1. Tl2SrHfS4 in C2/c, No. 15, start: r²SCAN: G0W0 from r2SCAN lowest direct Eg^QP (G0W0 from r2SCAN) 2.88 eV, energy of the minimum direct gap above Eg in r²SCAN-based G₀W₀ 0.43 eV